DFT results

According to r2SCAN+rVV10, SiMe3(NMe2) adsorbed on β-Si3N4(0001) with 6.0 OH and 6.0 NH per nm² (coverage 0.67 per nm², intact) (remark: not checked against measurements; the surface is metastable, as it has a lower form) has an energy of adsorption, negative when adsorption is favorable of -0.94 eV.

At the r2SCAN level, an O atom (bonded to 1 In, 1 Ga and 1 Zn; to 2 In, 1 Ga and 1 Zn without the defect; 3.03 Å from the defect) at interstitial H (charge +1; as a hydroxyl; nearest metals Ga at 2.5 Å, Ga at 2.5 Å, Zn at 2.6 Å, In at 2.9 Å and In at 3.2 Å) in amorphous InGaZnO4 of low density (4.75 g/cm³) (remark: such values missed their lab check; a learned potential made the glass; the structure isn't a minimum in HSE06) shows a ¹⁷O quadrupole coupling constant (C_Q) of 3.86 MHz and an EFG tensor asymmetry of 0.86.

At the PBE0-D3(BJ) level, the gas-phase reaction AlH3 + H2S → AlH2(SH) + H2 (remark: not checked against measurements) shows an enthalpy change of the reaction at 298 K of -106.1 kJ/mol and a reaction entropy at 298 K and 1 bar of -15 J/(mol K).

At the LDA level, Be-doped rock-salt MgO (4 Be replacing Mg in 16 formula units) (1 SQS cell, (001) film, biax. strain -1%, sp. gr. P1, apc ≤ bpc) (remark: not checked against measurements) shows a lattice parameter a of 4.072 angstrom, a lattice constant b of 4.074 angstrom, a unit-cell edge length c of 4.172 angstrom, a volume per f.u. of 17.29 Å³ and a maximum deviation of the cell angles from 90° of 1.3 degrees.

At the PBEsol + Boltzmann transport level, β-zirconium monosilicide (remark: the same calculation in r2SCAN missed its lab check) shows an a-axis phonon-limited resistivity at 673 K of 33.1 μΩ·cm, a ρph along the b axis at 673 K of 32.4 μΩ·cm, a phonon-limited electrical resistivity along c at 673 K of 26.1 μΩ·cm and a directionally averaged electron-phonon resistivity at 673 K of 30.2 μΩ·cm.

According to r2SCAN+rVV10, bis(ethylcyclopentadienyl)ruthenium adsorbed on a full inhibitor layer of CF3COOH (bound by CF3COOH → C2O2F3* + ½ H2; 6.3 per nm²), less one molecule per cell, on clean (0001) surface of ruthenium (1.57 nm² periodic slab model) (remark: not checked against measurements; the inhibitors move aside, over an unknown barrier) has an energy change on adsorption of the intact molecule (negative if bound) of -0.94 eV.

At the rev-vdW-DF2 level, *TaHCl4 → *TaCl4 + *H on Al3Ta(110) (Al-terminated) shows a d(Ta–H) at the transition state for the bond being cleaved of 2.40 angstrom, a modulus of the imaginary harmonic frequency of the transition structure on a rigid slab of 511 cm⁻¹, a Bader charge on the adsorbate in the transition state (net) of -2.36 e and an E_ZPE(TS) − E_ZPE(IS) of -0.04 eV.

According to rev-vdW-DF2, an ordered monolayer of the alkene C13H27N (Si-H* + R-CH=CH2 → Si-CH2CH2R*, R = 11-aminoundecyl) on (2×1) phase of H on Si(100) with all dimers doubly occupied (one H per dimer atom) (molecular coverage 3.38 nm⁻², 2 per periodic cell) (remark: this kind of calculation missed its lab check; such tilts were far too large) has an average tail tilt angle from the surface normal of 56 degrees.

At the HSE06-D3(BJ)//r2SCAN+rVV10 level, the reaction Mo(cht)(CO)3 → Mo(cht)(CO)2* + CO (Mo(cht)(CO)3 = tricarbonyl(cycloheptatriene)molybdenum) on methyl-functionalized amorphous SiO2 (model of SiOCH) with 2.8 Si-CH3/nm² and 1.4 OH/nm² (1.45 nm² periodic slab model) (remark: r2SCAN+rVV10 missed its lab check on barriers; one patch of a glass that a learned potential made; the slab may have a lower form) shows an ETS − EIS, with the adsorbed state as initial state (IS) of 1.79 eV and a TS energy relative to separated reactants of 0.89 eV.

At the rev-vdW-DF2 level, adsorbed layer of N atoms on Co/Si-terminated CoSi2(110) (periodic surface cell of 1.21 square nanometres) (remark: not checked against measurements; the surface itself rearranges) shows a mean formation energy per adsorbate at 4.9 per nm², against N2(g) of -0.54 eV and a mean formation energy per adsorbate at 15.7 per nm², against N2(g) of -0.48 eV.

According to RPBE//rev-vdW-DF2, the reaction Si2H6* → 2 SiH3* on Si-terminated C54-TiSi2(111) precovered with 4.4 CH3CH(CH3)O per nm² (periodic surface cell of 1.36 square nanometres) (remark: the layer has a lower arrangement that the search missed; the surface itself rearranges; counts from the reactant's rearranged layer; the top may be too high, as its layer is in a higher form than the reactant's; the search may have missed a lower arrangement of the layer; only an estimate, as no saddle converged) has a transition-state energy relative to the gas-phase reactant of 2.34 eV.

At the harmonic transition-state theory on optB88-vdW//rev-vdW-DF2 level, the reaction MoF2* + H* → MoF* + HF* on Mo(110) (remark: the same calculation in rev-vdW-DF2 missed its lab check on barriers; a lower path, on which other bonds change too, may exist) shows a log10 of the forward rate constant in s⁻¹ at 200 °C, per site at unit coverages of -10.8, a log10 of the forward rate constant in s⁻¹ at 300 °C, per site at unit coverages of -6.4, a log10 of the forward rate constant in s⁻¹ at 400 °C, per site at unit coverages of -3.3 and a log10 of the reverse rate constant in s⁻¹ at 300 °C, per site at unit coverages of 9.4.